formula & system & method & remark & result \\
\hline
the reaction CH3C(O)2CHC(CH3)O* → CH3C(O)2CHC(CH2)O* + H* on Mo(111) & - & RPBE//rev-vdW-DF2 & not checked against measurements & reaction energy with each species adsorbed separately -0.33 eV \\
Cl/Al(110) with 4.4 Cl atoms nm⁻² adsorbed on the originally clean surface & removal of one surface atom as AlCl(g), A = 0.90 nm² per surface cell & RPBE//r2SCAN+rVV10 & not checked against measurements; an upper bound & ΔE_removal at the most favorable site found, with any ligands drawn from the surface 1.62 eV \\